First-principles data

barium iron selenide BaFe2Se4 in No. 87, (101) face, 4.3 Å thick film by DFT (PBEsol) (remark: not the ground state; doubtful) -> γ_surf 0.5 J/m²
Y-Pd-Al compound Y3PdAl5 in No. 189, (10-10) face, 18.1 Å thick film by DFT (PBEsol) -> γ_surf 1.6 J/m²
rubidium europium sulfide RbEuS2 in No. 166, (11-20) face, 4.1 Å thick film by TM (remark: doubtful: it includes the strain energy of another functional's geometry) -> γ_surf 0.6 J/m²
Ag-Zn-In compound Ag3Zn3In in No. 176, (0001) face, 4.6 Å thick film by HSE06 hybrid DFT (remark: doubtful: it includes the strain energy of another functional's geometry) -> γ_surf 0.7 J/m²
W-Al compound W3Al8 in No. 12, (100) face, 8.9 Å thick film by PET-MAD-S 1.6 (machine-learned potential) -> γ_surf 2.4 J/m²
Ti-V-Ir compound TiV2Ir in No. 216, (110) face, 4.3 Å thick film by HSE06 hybrid DFT (remark: doubtful: it includes the strain energy of another functional's geometry) -> γ_surf 2.6 J/m²
Cd2MgSe2Te in No. 156, (11-20) face, 8.7 Å thick film by DFT (PBEsol) -> γ_surf 0.3 J/m²
Pd6AuSb2 in C2/m, (010) surface, 6.2 Å film by PET-OMat-S (machine-learned potential) -> γ_surf 1.0 J/m²